Co₂Rh₃V₃ (space group No. 71), P = 8 GPa by GGA-PBEsol => magnetization M 0.07 Bohr magnetons per atom
PtSn₂VTe₈ (space group No. 156) by rev-vdW-DF2 => magnetization M 0.13 Bohr magnetons per atom
Ir₆CrZr (space group No. 123), in the TaCrIr₆ lattice by GGA-PBEsol => magnetization M 0.07 Bohr magnetons per atom
Zr2TiCrS8 (space group P-3m1) by DFT-LDA => magnetization M 0.18 Bohr magnetons per atom
PdCuNi₁₀ (space group No. 187) by TM => magnetization M 0.58 Bohr magnetons per atom
UCu2P2O10 (space group C2/m) by HSE => magnetization M 0.00 Bohr magnetons per atom
RhIrMnV (space group No. 47) by GGA-PBEsol (remark: doubtful) => magnetization M 0.41 Bohr magnetons per atom
RuCaSr₂O₆ (space group No. 87), (001) plane strained biaxially by -2.4% by HSE => magnetization M 0.20 Bohr magnetons per atom
NiTiCl₆ (space group No. 162) by rev-vdW-DF2 => magnetization M 0.25 Bohr magnetons per atom
HoSb₂O₄Cl (space group No. 123) by revPBE0 => magnetization M 0.50 Bohr magnetons per atom
NbTaFeO₆ (space group No. 8), uud spin arrangement by GGA-PBEsol => magnetization M 0.15 Bohr magnetons per atom
Cu₃Mn₂Ge (space group No. 194) by WC (remark: not the ground state) => magnetization M 1.19 Bohr magnetons per atom